Calculated properties

Formula	Symmetry	Method	Remark	SrHfO3–SrZrO3 mixing energy (I4/mcm endmembers as reference) [meV per atom]
Sr2HfZrO6	I4/m	r2SCAN	doubtful: the cell and its end members may not have kept one structure	0.030